Calculated properties

We ran r²SCAN on C14 Laves phase Tc2Tb (remark: elastically unstable) and found that its density is 10.7 g/cm³. When rhombohedral CuCsF6 in R-3m, #166 is calculated with r2SCAN+SOC, the valence spin splitting is 0.00 meV, the valence spin splitting coefficient α is 0.00 eV Å, the conduction spin splitting is 0.00 meV and the conduction spin splitting coefficient α is 0.00 eV Å. When tetragonal ZnZr2Sc in I4/mmm, #139 is calculated with r²SCAN, the reflectance (450 nm) is 51 %, the reflectance (550 nm) is 50 %, the reflectance (633 nm) is 57 % and the reflectance (650 nm) is 58 %. We ran r²SCAN on monoclinic Pd8Mn2Te in C2/m, #12 and found that its sizes of spin moments (with spin-orbit coupling, Mn) is 4.13 μB. We ran r2SCAN+rVV10 on rhombohedral AgK2AsI6 in R3, #146 and found that its field gradient Vzz (Ag) is 13.9 ×10²¹ V/m², its field gradient's asymmetry (Ag) is 0.00, its field gradient Vzz (As) is -1.37 ×10²¹ V/m², its field gradient's asymmetry (As) is 0.00, its quadrupole coupling size (As) is 10.3 MHz and its highest NQR line (As) is 5.17 MHz. When rhombohedral SiP2S6 in R3, #146 is calculated with r2SCAN+rVV10, the nearest neighbours (P–S) is 2.04 Å and the nearest neighbours (Si–S) is 2.35 Å. When KIn2TiBr6 in P-1 is calculated with r2SCAN+U+rVV10 shifted to the HSE06 gap, the refractive index at 589 nm (at 31° from a) is 2.09, the refractive index at 589 nm (at 7° from c) is 2.13 and the refractive index at 589 nm (at 28° from b) is 2.18. When monoclinic Na5TeO6 in C2/m, #12 is calculated with r²SCAN, the states at Fermi level with spin-orbit coupling is 0.55 per eV per atom.